gas-phase dissociation Si(OMe)3(OAc) → Si(OMe)2(OAc) + OCH3; PBE0-D3(BJ)//ωB97X-D3(BJ) (remark: not checked against measurements); bond dissociation energy at 0 K 4.71 eV
the gas-phase dissociation CH2FCHF → CH2FCF + H, parent molecule: 1,2-difluoroethyl radical; CCSD(T)//ωB97X-D3(BJ) (remark: not checked against measurements); bond dissociation energy at 0 K 3.79 eV
gas-phase dissociation Zr(NMe2)2(OH) → Zr(NMe2)(OH) + NMe2; ωB97M-V//ωB97X-D3(BJ) (remark: not checked against measurements; a ground state's spin is unsure; spin-contaminated); bond dissociation energy at 0 K 3.91 eV
the gas-phase dissociation RhCp(C2H4)2 → Rh(C2H4)2 + Cp; r²SCAN-D4//ωB97X-D3(BJ) (remark: not checked against measurements); bond dissociation energy at 0 K 3.45 eV
splitting of a free PHBr2 molecule into neutral PBr2 and H fragments; B2GP-PLYP-D3(BJ)//ωB97X-D3(BJ) (remark: not checked against measurements); bond dissociation energy at 0 K 2.94 eV
gas-phase dissociation SnCl3(acac) → SnCl3 + acac, acac: acetylacetonato; r²SCAN-D4//ωB97X-D3(BJ) (remark: not checked against measurements); bond dissociation energy at 0 K 2.99 eV
gas-phase dissociation HfCp2(NH2) → HfCp(NH2) + Cp; ωB97M-V//ωB97X-D3(BJ) (remark: not checked against measurements; spin-contaminated); bond dissociation energy at 0 K 4.62 eV
gas-phase dissociation 1,2,4,5-C6H2F4 → C6H2F3 (SMILES Fc1[c]cc(F)c(F)c1) + F, parent molecule: 1,2,4,5-tetrafluorobenzene; r²SCAN-D4//ωB97X-D3(BJ) (remark: not checked against measurements); bond dissociation energy at 0 K 5.21 eV